DFT results

Calculations on Al<sub>2</sub>GaS<sub>5</sub>Tl (space group Pna2<sub>1</sub>) with HSE06 yield a calculated VBM–CBM gap of 3.70 eV. Calculations on BeGd<sub>6</sub>I<sub>12</sub> (space group R-3) with r²SCAN yield a calculated VBM–CBM gap of 0.71 eV. Calculations on As<sub>8</sub>Be<sub>2</sub>Ga<sub>3</sub>InSn<sub>2</sub> (space group P2) with HSE06 yield a calculated VBM–CBM gap of 1.09 eV. With PBEsol, we obtain for Sr3Ca2ZrIr (space group P4/nmm) a calculated VBM–CBM gap of 0.00 eV. With DD-RSH-CAM with spin-orbit coupling, we obtain for BaSrScGaO5 (space group C2) a calculated VBM–CBM gap of 5.95 eV. Calculations on InSb<sub>3</sub>Te<sub>6</sub> (space group P2<sub>1</sub>/m) with r2SCAN+rVV10 yield a calculated VBM–CBM gap of 0.16 eV. With r²SCAN, we obtain for AlB2-type gadolinium diboride a calculated VBM–CBM gap of 0.00 eV. Calculations on aluminium(I) oxide (space group Fm-3m) with HSE06 yield a calculated VBM–CBM gap of 0.00 eV. Experiment gives ScBr3 (R-3) an optical gap of 3.5 eV (p to d band edge, approximate, optical absorption). With PBEsol, we obtain for scandium tribromide (space group R-3c) a calculated VBM–CBM gap of 2.37 eV. Calculations on B<sub>3</sub>BaF<sub>2</sub>N<sub>3</sub> (space group P321) with HSE06 yield a calculated VBM–CBM gap of 5.88 eV. Calculations on Mg12SeS22 (space group P3) with HSE06 yield a calculated VBM–CBM gap of 3.47 eV. With r²SCAN, we obtain for Cs<sub>3</sub>GeK (space group I-43m) a calculated VBM–CBM gap of 0.00 eV. Calculations on BiNOF6 (space group R3) with HSE06 yield a calculated VBM–CBM gap of 4.64 eV. Calculations on ferrous titanate (space group Cc) with r2SCAN+U yield a calculated VBM–CBM gap of 1.72 eV. Calculations on CuAu-ordered AlAs<sub>2</sub>Ga with r2SCANh yield a calculated VBM–CBM gap of 1.96 eV. Calculations on BiHfVO6 (space group P21212) with r²SCAN yield a calculated VBM–CBM gap of 3.03 eV.